DFT results

formula  case  functional  remark  result
gas-phase adduct of RhCl3 with N2H4 preceding protonolysis to Rh(NH2NH)Cl2 and HCl  singlet  ωB97X-D3(BJ)  -  length of the Rh–Cl bond that is cleaved in the reaction 2.32 Å; bond order (Mayer) of the Rh–Cl bond broken on going from reactants to products 0.74; length of the H–N bond that is cleaved in the reaction 1.02 Å; bond order (Mayer) of the H–N bond broken on going from reactants to products 0.90; d(Rh–N) for the bond formed by the reaction 1.93 Å; Mayer bond order of the Rh–N bond formed in the reaction 1.27
gaseous RhCl2(NH2)⁻  doublet, anion of: amidodichlororhodium  ωB97X-D3(BJ)  -  centre-to-ligand Rh–Cl distance 2.340 Å; Rh-N internuclear distance 1.868 Å; bond angle ∠(Cl–Rh–Cl) 170 degrees; angle between the Rh–Cl and Rh–N bonds 95 degrees
vapor-phase conversion of Rh(CH2CHCH2)3 and AlCl3 into Rh(CH2CHCH2)2Cl and Al(CH2CHCH2)Cl2 by exchange of ligands  -  ωB97X-D3(BJ)  -  length of the newly formed Rh–Cl bond in the first product 2.34 Å; MBO(Rh–Cl) for the new bond in the first product 0.78; partial atomic charge (Hirshfeld) on Rh in product 1 0.38 e; d(Al–C) of the new bond in the second product 1.94 Å; Mayer bond index for the Al-C bond formed in the second product 1.52; Hirshfeld charge on Al in the second product 0.48 e
gas-phase abstraction pathway from RhCl3 + SiCl3 to RhCl2 + SiCl4  -  ωB97X-D3(BJ)  a ground state's spin is unsure  d(Rh-Cl) for the reacting bond of reactant 1 2.16 Å; BO_Mayer(Rh–Cl) of the reacting bond in reactant 1 1.09; Hirshfeld partial charge on the Rh atom of the first reactant 0.47 e
gaseous RhCl⁺  quartet, cation of: rhodium monochloride  ωB97X-D3(BJ)  -  Rh-Cl internuclear distance 2.124 Å
RhCl3···SiCl3 pre-reaction complex for gas-phase abstraction leading to RhCl2 + SiCl4  doublet  ωB97X-D3(BJ)  -  length of the Rh–Cl bond that is cleaved in the reaction 2.16 Å; bond order (Mayer) of the Rh–Cl bond broken on going from reactants to products 1.14; d(Si–Cl) for the bond formed by the reaction 3.11 Å; Mayer bond order of the Si–Cl bond formed in the reaction 0.00